Simulation summary

formula, symmetry, case, functional, remark, isotropic ⁹¹Zr hyperfine coupling a [MHz]
wurtzite AlN, P63mc, "Zr on Al's site next to interstitial N, charge +1, spin 1/2, about C1 symmetry, nucleus: Zr with 6 N at 2.03 to 2.66 Å, part of the defect, 2.06 Å from the atom with the most spin", HSE06 hybrid DFT, the isotropic part is numerically unsure by about 3 MHz; the isotropic part lacks core polarization, 9.25
monoclinic zirconium oxide, -, "fluorine–silicon complex (F_O–Si_Zr), charge 0, spin 1/2, on the O site with 4 Zr at a mean 2.21 Å, about C1 symmetry, nucleus: Zr with 7 O at 2.05 to 2.28 Å, 3.43 Å from the atom with the most spin", HSE06 hybrid DFT, this charge is never the stable one; the isotropic part is numerically unsure by about 3 MHz; the isotropic part lacks core polarization, -7.83
ordered Hf0.5Zr0.5O2, Pc, "tungsten–oxygen complex (W_Hf–O_i), polar orthorhombic phase, Hf and Zr in alternate (001) planes, charge +1, spin 1/2, about C1 symmetry, nucleus: Zr with 8 O at 2.13 to 2.46 Å, 4.4 Å from the atom with the most spin", HSE06 hybrid DFT, hardly checked against measurements for such a metal; this charge is never the stable one; the isotropic part is numerically unsure by about 3 MHz; the isotropic part lacks core polarization, 1.15
zircon (ZrSiO4), -, "fluorine–hydrogen complex (F_O–H_i), charge -1, spin 1/2, about C1 symmetry, nucleus: Zr with 7 O at 2.19 to 2.35 Å and 1 F at 2.30 Å, with the most spin", DD-PBE0 on HSE06 geometries, "hardly checked against measurements for such a metal; much of the isotropic part may be the PAW potential's error; the isotropic part is numerically unsure by about 3 MHz; the orbital term is left out, and may be large; the isotropic part lacks core polarization", 154